Calculated properties

Crystal & Symmetry & Method & Remark & Energy of mixing ΔE$_{mix}$ (reference states: Ra$_2$ScSbO$_6$ and Ca$_2$ScSbO$_6$, both in space group Fm$\bar{3}$m) [meV per atom] \\
\hline
RaCaScSbO$_6$ & F$\bar{4}$3m, cubic & LDA & doubtful: it includes the strain energy of another functional's geometry & 22.70 \\